Computed values

compound & space group & method & remark & BaCdAu$_{2}$Ag–BaCdAu$_{2}$Zn mixing energy (I-4m2 endmembers as reference) [meV/atom] \\
\hline
orthorhombic AgAu$_{4}$Ba$_{2}$Cd$_{2}$Zn & C222 & PBEsol & doubtful & -11.30 \\